Computed values

MgAgAs-type LuPtSb / r2SCAN / Lu root mean square displacement (1D RMSD) at 298 K 0.070 angstrom / Pt root mean square displacement (1D RMSD) at 298 K 0.076 angstrom / Sb root mean square displacement (1D RMSD) at 298 K 0.069 angstrom
PtP2O6F2 (P-3) / r2SCAN+rVV10 / phonon cut-off frequency ν_max 1200 1/cm / highest zone-center longitudinal optical phonon frequency 1187 1/cm / arithmetic mean of the phonon frequencies 503 1/cm / Debye temperature from the mean lattice vibrational frequency 965 K / largest phonon DOS gap 235 1/cm / zero-point energy (ZPE) 93.6 meV per atom
grattarolaite (Fe₃O₃(PO₄)), at 300 K / r2SCAN+U / phonon thermal conductivity 4.4 W m⁻¹ K⁻¹ / lattice thermal conductivity κ_pure of isotopically pure material 4.4 W m⁻¹ K⁻¹ / polycrystalline lattice thermal conductivity (100 nm grain size) 3.4 W m⁻¹ K⁻¹ / lattice thermal diffusivity αL 1.7 mm²/s / volumetric heat capacity at constant volume 2.50 MJ/(m³ K) / heat-capacity-weighted anharmonic phonon linewidth as a percentage of frequency 2.7
AlB2-type tantalum diboride (P6/mmm) / r2SCAN / frequency of the most intense Raman mode 808 1/cm